{"formula": "an O vacancy with added H near the interface of amorphous HfO2 on amorphous Al2O3", "case": "0.1 Å into the amorphous Al2O3 from interface 1", "xc": "r2SCAN", "remark": "one site in one model; not checked against measurements", "binding energy (positive if bound) relative to interstitial H 4.6 Å into the amorphous Al2O3, Fermi level at the CBM of amorphous HfO2 [eV]": -0.15}